DFT results

rVV10 run on NbSn4S8Se2 in P-3m1, Sb substituting for Sn (next to 3 S and 3 Se), 1 in 16 finished: density of states within about 0.4 eV of the Fermi level = 0.256 states/eV per atom
r2SCAN meta-GGA run on NbW3Se6Te2 in P3m1, neutral Nb_Te (site 1 of 2), 36-atom supercell finished: density of states within about 0.4 eV of the Fermi level = 0.355 states/eV per atom
r²SCAN-L run on Sn2BiSbSe4S in Cm (remark: doubtful: it includes the strain energy of another functional's geometry) finished: formation energy = -0.33 eV per atom
mBEEF run on WSi in P4/nmm, (001) surface, 11.2 Å film (remark: doubtful: it includes the strain energy of another functional's geometry) finished: surface energy = 4.24 J/m²
HISS run on FeNi2 in Cmcm, (001) surface plane, film thickness 8.7 Å (remark: doubtful: the cells may be in different spin or electronic states, so their differences needn't come from the stated change) finished: work function = 3.95 eV
AM05 run on Rb4PtAs2 in R-3m, (11-20) surface plane, film thickness 11.6 Å finished: work function = 1.51 eV
HSE06 hybrid DFT run on SrY3Zn4 in P4/mmm, Zr_Sr, 1 out of 4 finished: density of states within about 0.4 eV of the Fermi level = 0.606 states/eV per atom
HSE06 hybrid DFT run on Ba2Ag3In6 in P-62m, (10-10) surface plane, film thickness 22.3 Å finished: work function = 3.01 eV
CHGNet 0.3.0 (machine-learned potential) run on 4H-Ag in P63/mmc, (10-11) surface, 4.2 Å film finished: surface energy = 0.57 J/m² [measured: Ag (Fm-3m): mean surface energy = 1.1 J/m²]
HSE06 hybrid DFT run on Hf3Zr2C5 in I4/mmm, (110) surface plane, film thickness 6.9 Å (remark: doubtful: it includes the strain energy of another functional's geometry) finished: surface energy = 1.82 J/m²
PBEsol+D3(BJ) run on BaHgAsF in P4/nmm, (100) surface plane, film thickness 4.4 Å finished: electron affinity = 2.49 eV
DFT (PBEsol) run on NbNiAl2 in I-4m2, (100) surface plane, film thickness 3.8 Å finished: density of states within about 0.2 eV of the Fermi level = 0.620 states/eV per atom
mBEEF run on PuRu2Si2 in I4/mmm finished: net magnetic moment = 1.06 μB per atom
DFT (PBEsol) run on Na2ScCrSe4 in P2/m finished: largest spin moment on one atom = 2.926 μB
HISS run on Zr4IrGa in P4/mcc, neutral Zr_Ir, 24-atom supercell finished: density of states within about 0.4 eV of the Fermi level = 0.871 states/eV per atom
HISS run on CaHgBr2 in R-3m, (11-20) surface plane, film thickness 4.1 Å finished: calculated smallest direct gap = 3.908 eV
TM run on Zr3SnO8 in P-43m finished: volume = 11.3 Å³ per atom
vdW-DF3-opt2 run on CoPt2Ge4 in C2/m, (110) surface plane, film thickness 9.5 Å finished: calculated band gap = 0.00 eV
HSE06 hybrid DFT run on ScZrAl in I4mm, (110) surface plane, film thickness 11.1 Å finished: calculated band gap = 0.00 eV
HSE06 hybrid DFT run on FrTl2Cl3 in I4/mmm finished: mean electron effective mass = 0.55 electron masses
HSE06 hybrid DFT run on AgCu2Al2 in P4/mbm (remark: doubtful: it includes the strain energy of another functional's geometry) finished: formation energy = -0.10 eV per atom
r²SCAN+D4 run on pyrite-type ZnO2, P_O, 1 out of 32 finished: net spin moment of the cell = 1 μB, largest spin moment on one atom = 0.112 μB
r²SCAN+rVV10 run on BaPbHgO2Br2 in Cm, (010) surface plane, film thickness 8.2 Å finished: electron affinity = 2.23 eV
DFT (PBEsol) run on FrAg3S2 in P-3m1 finished: median energy of the optical transitions = 4.758 eV
PET-OMat-S (machine-learned potential) run on GaAl2AsSb2 in Cm finished: lowest optical phonon at the zone centre (negative if imaginary) = 61.28 cm⁻¹
DFT (PBEsol) run on Zr4TiIn5 in P4/mmm finished: bulk modulus = 105 GPa
DFT (PBEsol) run on ScHfSn, (100) slab, thickness ≈ 8 Å, indexed as {110} in the underlying tetragonal cell finished: density of states within about 0.2 eV of the Fermi level = 1.007 states/eV per atom
r²SCAN+rVV10 run on Sc3BiS6 in P21/m, (010) surface plane, film thickness 5.6 Å finished: electron affinity = 4.43 eV
HSEsol run on Ti3Ni4 in R-3 finished: density of states within about 0.4 eV of the Fermi level = 0.487 states/eV per atom
DFT (PBEsol) run on Pt2Ge in P31m, Ir_Ge (site 1 of 2), 1 out of 9 finished: density of states within about 0.4 eV of the Fermi level = 0.525 states/eV per atom
r2SCAN meta-GGA run on Sc4TeS3Se in P-1 finished: formation energy = -1.97 eV per atom
HSE06 hybrid DFT run on K2PdS2, (100) slab, t ≈ 9 Å, outermost K atoms replaced with Rb finished: calculated band gap = 0.00 eV